DFT results

Compound & Symmetry & System & Theory & Result \\
\hline
strontium thallium tin chloride (SrTl2SnCl6) & R3, No. 146 & indium replacing thallium (site 2 of 2), 1 in 8 & HSE06 & calculated maximum gap around the Fermi energy 4.101 eV; calculated HOMO-LUMO gap 4.101 eV \\
Ni6Ga8Al intermetallic & R-3, No. 148 & zinc replacing gallium (6-fold site), 1 in 16 & GGA-PBEsol & mean density of states in a window of roughly ±0.4 eV centred on EF 0.294 states/eV per atom \\
WCr intermetallic & P4/nmm, No. 129 & (001) slab, 12.0 Å film & GGA-PBEsol & work function φ 4.38 eV \\
NiAuIn4 intermetallic & P4/mmm, No. 123 & (101) slab, 11.0 Å film & AM05 & work function φ 3.86 eV \\
HfTaSe3Te & P3m1, No. 156 & antimony replacing tellurium, 1 in 4 & rVV10 & mean density of states in a window of roughly ±0.4 eV centred on EF 0.390 states/eV per atom \\
Ga2Al5GeSb8 & C2, No. 5 & far pair & HSE06 & calculated maximum gap around the Fermi energy 0.339 eV; calculated HOMO-LUMO gap 0.000 eV \\
potassium chloride (KCl2) & C2/m, No. 12 & (010) slab, 4.3 Å film & TASK & calculated direct band gap 3.498 eV \\
YGaF6 & Fm-3m & neutral Y vacancy, 32-atom cell & r²SCAN & total spin magnetic moment of the cell 3 μB; largest atomic spin magnetic moment 0.413 μB \\